DFT results

| compound | space group | system | functional | remark | top optical phonon [cm⁻¹] |
|---|---|---|---|---|---|
| In5AsSb4 | R3m | - | DFT (r2SCAN) | without LO-TO splitting | 207 |
| HgZn4Te5 | R3m | - | hybrid DFT (HSE06) | without LO-TO splitting | 195 |
| tetraarsenic triselenide | R-3m | at 3 GPa | rev-vdW-DF2 | without LO-TO splitting | 262 |